Calculated properties

With optB88-vdW//rev-vdW-DF2, we obtain for atomic H adsorbed on Rh(111) precovered with 3.0 PF3 per nm² (1.01 nm² cell) (remark: the same calculation in rev-vdW-DF2 missed its lab check on clean surfaces) a reaction energy of formation from gaseous H2 of -0.44 eV and a change in E_ads with respect to the pristine surface (positive = less strongly bound) of 0.01 eV.

Calculations on an Sr atom adsorbed on free-standing graphene containing a divacancy with 4 N-for-C substitutions around its edge with rev-vdW-DF2 on r2SCAN+rVV10 geometries (remark: the same calculation in r2SCAN+rVV10 missed its lab check) yield an E_ads at the most favorable site, referenced to the isolated atom, positive for binding of 5.55 eV, an energy of the transition state for crossing the sheet, with the free atom as zero of -1.96 eV, a relative energy of the deepest site (zero: adatom on pristine sheet) of -4.62 eV and an energy difference between the penetration transition state and an adatom on the pristine sheet, positive if the transition state is higher of -1.03 eV.